With r2SCAN on rescaled PBEsol geometries, we obtain for a free-standing 1.1 nm thick (110) film of nickel (Fm-3m) (9-layer slab) (remark: this method missed its lab check on elements' work functions) a work function of 4.28 eV. With PBEsol on rescaled r2SCAN geometries, we obtain for a free-standing 0.59 nm thick (101) film of molybdenum disilicide (I4/mmm) (6 atomic planes, both surfaces ending in Si 0.99 Å above the adjacent Mo plane as cut, ordered N overlayer adsorbed on the upper surface at a coverage of 7.4 atoms nm⁻²) (remark: this method missed its lab check on elements' work functions; partly reconstructed from the ideal cut) a (Φ<sub>top</sub> + Φ<sub>bottom</sub>)/2 of 4.82 eV. With rev-vdW-DF2, we obtain for an adlayer of TiCp on Si/Ti-terminated Ti5Si3(0001) (in-plane cell area 1.44 nm²) (remark: at best metastable in rev-vdW-DF2) a WF at 4.9 per nm² of 3.22 eV. With RPBE on rescaled r2SCAN geometries, we obtain for a free-standing 1.23 nm thick (11-20) film of Cu2Al3 (P-3m1) (6 atomic layers) (remark: this method missed its lab check on elements' work functions) a work function of 4.35 eV. Calculations on clean CoSi<sub>2</sub>(111) (Si-Co-Si trilayer at the surface) after uptake of 3.6 Br/nm² (surface area of 1.10 nm² per cell) with rev-vdW-DF2//r2SCAN+rVV10 yield a work function of 4.87 eV and a work-function difference, modified minus unmodified surface of -0.43 eV. Calculations on surface-bound BH on the (100) facet of iridium (in-plane cell area 1.19 nm²) with rev-vdW-DF2 yield a WF at 14.3 per nm² of 5.53 eV, a Δq<sub>Bader</sub> per adsorbate (mean, negative for electron gain) at 14.3 nm⁻² of 0.23 e, a WF at 15.9 per nm² of 5.16 eV, a Δq<sub>Bader</sub> per adsorbate (mean, negative for electron gain) at 15.9 nm⁻² of 0.24 e, a WF at 21.0 per nm² of 4.14 eV and a Δq<sub>Bader</sub> per adsorbate (mean, negative for electron gain) at 21.0 nm⁻² of 0.20 e. Calculations on a free-standing 0.59 nm diameter [2-1-10] nanowire of NbSi2 (P6222) (9 atoms per repeat, as Nb3Si6) with r2SCAN (remark: this method missed its lab check on elements' work functions; partly reconstructed from the ideal cut; magnetic here, unlike the bulk, perhaps spuriously) yield a work function of 4.14 eV. With rev-vdW-DF2, we obtain for surface-bound Al(CH<sub>3</sub>) on the (100) facet of rhodium (in-plane cell area 1.16 nm²) a WF at 10.3 per nm² of 4.97 eV and a Δq<sub>Bader</sub> per adsorbate (mean, negative for electron gain) at 10.3 nm⁻² of 1.26 e.